Calculated properties

Crystal  Functional  Remark  Binding energy (positive if they attract) (between neutral defects) [eV]
Fe_Mo with an adjacent Te vacancy in freestanding single-layer 2H-MoTe₂  hybrid DFT (HSE06)  not checked against measurements  1.32